DFT results

When a neutral Te-on-S antisite (site 2 of 2) in Hf3S2SeTe3 (space group Cm) (27-atom cell, from the pure elements) is calculated with r2SCAN+D3(BJ), the formation energy is 1.32 eV.
We ran HSE06 on Al8C2S7O (space group Cm) and found that its density is 2.385 g/cm³, its mean distance to the nearest neighbour is 2.056 Å, its lattice constant a is 9.971 Å, its lattice constant b is 6.671 Å, its lattice constant c is 10.09 Å and its β of the conventional cell is 94.43 °.